Simulation summary

vdW-DF-cx gives oxygen incorporated on the fluorine sublattice in ordered Sr0.25Ca0.75F2 [No. 221] (12.5% O) a total spin magnetic moment of the cell of 1 μB and a largest atomic spin magnetic moment of 0.697 μB.
GGA-PBE predicts that a neutral O vacancy (next to 2 Zr) in Ba2ZrSnO6 [P4/mmm] (30-atom cell) (remark: doubtful: the moment doesn't fit the electron count, so bands are partly filled on this k-mesh) has a total spin magnetic moment of the cell of 0.556 μB and a largest atomic spin magnetic moment of 0.236 μB.
vdW-DF-C09 gives niobium incorporated on the molybdenum sublattice (next to 6 Se) in MoSeTe [No. 187] (1 in 8) (remark: doubtful) a total spin magnetic moment of the cell of 0.320 μB and a largest atomic spin magnetic moment of 0.065 μB.
r²SCAN predicts that a neutral Sc vacancy (site 1 of 4) in Sc8InGaAl2N12 [P-1] (24-atom cell) (remark: doubtful: the moment doesn't fit the electron count, so bands are partly filled on this k-mesh) has a total spin magnetic moment of the cell of 2.742 μB and a largest atomic spin magnetic moment of 0.525 μB.